First-principles data

## Σ5 (310) symmetric tilt grain boundary about the [001] axis in L12 Al3Sc, with W substituting for Al, solute coverage of 0.95 nm⁻²
PBEsol results
remark: not checked against measurements
most-stable-site segregation energy, bulk Al3Sc same-site reference, negative when bound: -1.41 eV